{"formula": "amorphous HfO2 with 6.7 OH per nm², after replacing 3.3 OH per nm² by F", "case": "reaction OH(surface) + 1/2 F2(g) → F(surface) + 1/2 O2(g) + 1/2 H2(g), 1.20 nm² cell", "xc": "rev-vdW-DF2//r2SCAN+rVV10", "remark": "not checked against measurements; a rebuilt layer, which a real surface needn't reach; one patch of a glass that a learned potential made", "integral reaction energy at this coverage, averaged from zero coverage [eV]": -0.79}
{"formula": "initially bare Cu(111), after adsorbing 13.7 S per nm²", "case": "reaction S(g) → S(surface), 0.66 nm² cell", "xc": "rev-vdW-DF2//r2SCAN+rVV10", "remark": "r2SCAN+rVV10 missed its lab check; a rebuilt layer, which a real surface needn't reach", "integral reaction energy at this coverage, averaged from zero coverage [eV]": -3.95}
{"formula": "Br adsorbed on clean Al(110), coverage 2.2 nm⁻²", "case": "reaction 1/2 Br2(g) → Br(surface), simulation cell with a 0.90 nm² cross-section parallel to the surface", "xc": "rev-vdW-DF2//r2SCAN+rVV10", "remark": "r2SCAN+rVV10 missed its lab check", "integral reaction energy at this coverage, averaged from zero coverage [eV]": -2.01, "mean energy of reaction for raising the coverage from 1.1 per nm² to this value [eV]": -2.00}
{"formula": "(2×1)-reconstructed Si(100) with one Cl on every dimer atom after Cl→F exchange of 5.1 per nm²", "case": "reaction Cl(surface) + HF(g) → F(surface) + HCl(g), simulation cell with a 1.18 nm² cross-section parallel to the surface", "xc": "HSE06//r2SCAN+rVV10", "remark": "r2SCAN+rVV10 missed its lab check on metals", "integral reaction energy at this coverage, averaged from zero coverage [eV]": -0.19, "mean energy of reaction for raising the coverage from 3.4 per nm² to this value [eV]": -0.18}